[HSE06-D3(BJ)//r²SCAN+rVV10 with a ωB97M-V cluster correction] otherwise Cl-covered Ge(001)-2×1, reaction SnCl4(g) → SnCl3* + Cl* (dissociative adsorption) at the two atoms of one dimer (bare Ge and bare Ge), 2.56 nm² cell (remark: not checked against measurements): adsorption energy before reaction (negative if bound) = -0.82 eV, overall reaction energy, from the separated reactants to the product = -1.95 eV
[rev-vdW-DF2//r²SCAN+rVV10] H-covered InN(0001)-2×2 with N adatoms, reaction CH3(g) + H* → CH4(g) (abstraction by a radical) at a surface N adatom, 1.30 nm² cell (remark: not checked against measurements; an electron probably moves on adsorption; the surface has already gained unpaired spins): adsorption energy before reaction (negative if bound) = -0.81 eV
[HSE06-D3(BJ)//r²SCAN+rVV10] α-quartz SiO2(10-10) with 7.6 vicinal silanols per nm², etch step (*O)2Si(OH)2 + H2O(g) → (*O)Si(OH)3 + *OH (H2O breaking the Si-O back bond; once the site has reacted with 1 H2O), 1.31 nm² slab model (remark: not checked against measurements): reactant adsorption energy (negative if bound) = -0.65 eV, energy of the product state with respect to the non-interacting reactants = 0.03 eV, reaction energy E_rxn of product formation at the best site located, referenced to infinitely separated reactants = -0.31 eV
[rev-vdW-DF2//r²SCAN+rVV10] Si3N4(0001) (beta phase) with surface concentrations of 6.0 × 10¹⁴ F/cm² and 6.0 × 10¹⁴ NH/cm², ligand transfer F* + Ga(NMe2)3 → NMe2* + GaF(NMe2)2, which hands NMe2 to a top Si atom (originally bonded to 3 N and 1 F), A = 1.50 nm² per surface cell (remark: not checked against measurements): adsorption energy before reaction (negative if bound) = -0.55 eV, energy of the separated products relative to the separated reactants = 0.23 eV, reaction energy with products still adsorbed, relative to the separated reactants = -0.22 eV, energy of the desorbed gaseous product relative to its adsorbed state = 0.45 eV
[rev-vdW-DF2//r²SCAN+rVV10] bare amorphous HfO2, etch step *HfBr3 + HBr(g) → *HfBr3-Br + H (on 1 O), where Br is shared with Hf and Hf (HBr splitting its H-Br bond; once the site has reacted with 3 HBr), 1.19 nm² cell (remark: not checked against measurements; one patch of a glass that a learned potential made): adsorption energy before reaction (negative if bound) = -0.24 eV
[HSE06-D3(BJ)//r²SCAN+rVV10 with a CCSD(T) cluster correction] OH-functionalized Si(100)-(2×1) with one OH/H pair on each dimer, identically oriented throughout the row, reaction O-H* + Si2Cl6 → O-Si(SiCl3)Cl2* + HCl (first ligand exchange; SiCl3 = trichlorosilyl), lateral cell size 1.18 nm² (remark: not checked against measurements): reactant adsorption energy (negative if bound) = -0.72 eV, E_rxn (non-interacting reactants to non-interacting products) = -0.90 eV, relative energy of the adsorbed product state before desorption (separated reactants = 0) = -0.97 eV, energy change on desorption of the product molecule (adsorbed → gas) = 0.08 eV
[r²SCAN+rVV10] hydroxylated α-phase Al2O3(0001) at 15.3 bridging OH per nm², reaction O-H* + In(acac)3 → O-In(acac)2* + Hacac (first ligand exchange), lateral cell size 1.37 nm² (remark: not checked against measurements): reactant adsorption energy (negative if bound) = -1.94 eV, E_rxn (non-interacting reactants to non-interacting products) = -0.48 eV, reaction energy at the best site found, after byproduct desorption and relative to the separated reactants = -0.97 eV, relative energy of the adsorbed product state before desorption (separated reactants = 0) = -0.90 eV, energy change on desorption of the product molecule (adsorbed → gas) = 0.41 eV
[rev-vdW-DF2//r²SCAN+rVV10] clean GaN(0001)-2×2 with Ga adatoms, reaction AsH3(g) → AsH2* + H* (dissociative adsorption; AsH2 goes to the Ga rest atom and H to the Ga adatom) at an adatom and the nearest rest atom (bare Ga and bare Ga), 1.05 nm² cell (remark: not checked against measurements): adsorption energy before reaction (negative if bound) = -0.85 eV, overall reaction energy, from the separated reactants to the product = -1.60 eV